Compound	Symmetry	Case	Theory	Result
Te2SeO7	Pmn21	orbitals: O Se Te	r²SCAN+D3	Te p-projected share of the highest occupied states of the isolated monolayer 13 %; O s contribution to the monolayer conduction band minimum 11 %; O p-projected share of the lowest unoccupied states of the isolated monolayer 28 %; Se s contribution to the monolayer conduction band minimum 10 %; Se p-projected share of the lowest unoccupied states of the isolated monolayer 1 %; Te s contribution to the monolayer conduction band minimum 2 %
Cd31O16Te16Ti	C2	-	HSE06	calculated E_gap 0.00 eV
O5Pb3Sn	P2_1	(001)-oriented surface	r²SCAN+rVV10	E_surf 0.53 J/m²
Bi3NbO9Ti	P2_1	-	r2SCAN	mass density 8.11 g/cc; energy relative to competing phases -5 meV atom⁻¹; atomisation energy per atom 5.29 eV per atom